{"compound": "BaLa2PdO5 (101)", "space_group": "P4/mbm, tetragonal", "method": "DFT (r2SCAN)", "IP [eV]": 3.84}
{"compound": "Mo3Al4Si2", "space_group": "C2", "method": "DFT (r2SCAN)", "formation energy per atom [eV/atom]": -0.33}
{"compound": "lutetium hafnate", "space_group": "C2/m, monoclinic", "method": "DD-r²SCANH with spin-orbit coupling", "calculated band gap [eV]": 7.06}
{"compound": "Ga2Ti2O7", "space_group": "P21/c, monoclinic", "method": "r²SCANh", "magnetic moment per atom [μ_B/atom]": 0.00}
{"compound": "In2S3", "space_group": "R-3c", "system": "(0001) surface", "method": "r²SCAN+rVV10", "specific surface energy [J/m2]": 0.38}
{"compound": "Ag2HgGeTeSe3", "space_group": "P1", "system": "(101) surface", "method": "DFT (r2SCAN)", "specific surface energy [J/m2]": 0.21}
{"compound": "Ce6HoO12", "space_group": "R-3, rhombohedral", "method": "DFT (r2SCAN)", "shear modulus of elasticity [GPa]": 64, "Young's modulus [GPa]": 169}
{"compound": "Zn2Ge2AsP3", "space_group": "C2, monoclinic", "method": "phonons at Γ and the response to a field (r²SCAN)", "static permittivity entered in the AMSET transport calculation": 12.8, "ħω_po [meV]": 42}